DFT results

formula	symmetry	experiment	functional	energy of formation [eV/atom]
YbPt2AuB	P4mm	-	DFT-r2SCAN	-0.75
Zr<sub>2</sub>Nb<sub>2</sub>In	P4/nmm	-	DFT-r2SCAN	-0.16
In<sub>2</sub>Te<sub>3</sub>	P-3m1	In2Te3 (F-43m): formation enthalpy = -0.398 eV/atom	optB86b-vdW	-0.23
Ge<sub>2</sub>Po<sub>3</sub>	R-3m	-	DFT-r2SCAN	0.12
Ra<sub>2</sub>Hf<sub>2</sub>Si<sub>3</sub>O<sub>12</sub>	P2<sub>1</sub>3	-	DFT-r2SCAN	-3.38
ordered Sr<sub>0.5</sub>Ca<sub>0.5</sub>NiH<sub>3</sub>	Fm-3m	-	DFT-r2SCAN	-0.48
GeSe2	P21/c	GeSe2 (phase not stated): formation enthalpy = -93.2 kJ/mol, or -0.322 eV/atom (single crystal, 298.15 K, mean of two discrepant calorimetric methods, uncertainty 12 kJ/mol, fluorine combustion)	r2SCAN+rVV10	-0.29
ordered Sn<sub>0.5</sub>Ge<sub>0.5</sub>S	P2<sub>1</sub>/m	-	r2SCAN+rVV10	-0.39
LaCoS	F-43m	-	DFT-r2SCAN	-0.74
NaAuO<sub>2</sub>	I4<sub>1</sub>/amd	-	DFT-r2SCAN	-0.92
BN	P-6m2	BN (hexagonal, P63/mmc): formation enthalpy = -59.97 kcal/mol (298 K, fluorine combustion calorimetry)	DFT-r2SCAN	-1.38
wurtzite GaSb	-	GaSb (F-43m): formation enthalpy = -41.8 kJ/mol (298 K)	DFT-HSE06	-0.24